First-principles data

Crystal & Symmetry & Case & Functional & Result \\
\hline
In7P2As3Sb2 & R3m, no. 160 & under uniaxial strain of -1.5% in the [1-100] direction & PBEsol & energy relative to the unstrained cell 1.126 meV/atom; uniaxial stress, positive in tension -0.922 GPa \\
NiAs-type magnesium telluride & - & biaxially strained by +1.5% in the (0001) plane & PBEsol & energy relative to the unstrained cell 3.600 meV/atom; mean in-plane stress, positive in tension 1.460 GPa \\